DFT results

formula	system	theory	remark	net GPC (Mo, 200 °C) [atoms/nm²]	net GPC (Mo, 300 °C) [atoms/nm²]
molybdenum thermal ALD on Mo(110), precursor MoBr4, second reactant HI, third reactant H2	doses: 10 Pa for 2 s then 100 Pa for 10 s then 100 Pa for 10 s, with 5 s purges	a mean-field microkinetic model on rev-vdW-DF2 (worse than guessing on published processes)	this model missed its lab check; no growth of Mo; that may be false, as this functional puts deposition too far uphill	0.014	0.017